DFT results

AgAlS2(101) on AgGaS2(101) / HSE06 (remark: not checked against measurements) / valence offset (film less substrate): -0.27 eV / conduction offset (film less substrate): 0.64 eV
ZrS2 on WSeTe / r2SCAN+rVV10 with HSE06 band edges (remark: unreliable, as it has next to no gap; this method failed a lab check: barrier for holes) / hole barrier from the lower sheet into the upper: 1.805 eV
BaSO4(001)–Pt(001) interface / r2SCAN+rVV10 / spacing: 2.24 Å
largely disordered Zr3Rh on an a-Al2O3 substrate, with 7 O/nm² at the interface / r²SCAN (remark: a learned potential made the glass; this method failed its lab check) / effective work function: 3.954 eV
Ir(111) on AlF3(10−10) (rhombohedral trifluoride structure) / r2SCAN+rVV10 (remark: this method failed a lab check: a work of adhesion's change between two substrates) / work of separation: 0.23 J/m² / work of adhesion (at most twice the metal's surface energy): 0.23 J/m² / contact angle: 157 degrees
Ir2P(100)/Ru(10-10) junction / r2SCAN+rVV10 / work of separation: 5.59 J/m² / shortest distance across: 2.54 Å / contact potential: 0.50 eV
Sb2Se3(100)/Si(100) junction / r2SCAN+rVV10 / shortest distance across: 2.39 Å / interface dipole: -0.06 eV
CuInO2(01-12) on 4H SiC(10-10) / r2SCAN+rVV10 with HSE06 band edges / valence offset (film less substrate): -0.48 eV / conduction offset (film less substrate): -1.93 eV